First-principles data

Nb in place of one Si atom 4.4 Å below the Co/Si-terminated CoSi(100) surface
functional: BEEF-vdW on rescaled rev-vdW-DF2 geometries
remark: the same calculation in rev-vdW-DF2 missed its lab check on pure metals; the clean slab may be magnetic
formation energy of substitutional Nb on the Si site (referenced to the elemental solids): 1.41 eV

substitutional In at a top-layer Si site of the Si-terminated tetragonal WSi$_2$(112) surface
functional: RPBE on rescaled rev-vdW-DF2 geometries
remark: the same calculation in rev-vdW-DF2 missed its lab check on pure metals
E$_{subst}$ for In replacing Si, with μ(In) = E(InH$_3$, gas) − (3/2)E(H$_2$, gas) and μ(Si) = E(solid Si) per atom: -1.83 eV
energy of the impurity at this site relative to the same kind of site 4.4 Å deep (negative means more stable here): -2.65 eV